Crystal  Space group  Case  Theory  Nearest-neighbor As-Ca distance (charge state -1) [Å]  Displacement of As from the lattice site in charge state -1 [Å]  Nearest-neighbor As-Ca distance (charge state -2) [Å]  Displacement of As from the lattice site in charge state -2 [Å]
calcium fluoride (CaF$_2$)  Fm$\bar{3}$m  As-on-F substitution  HSE  2.60  0.46  2.59  0.91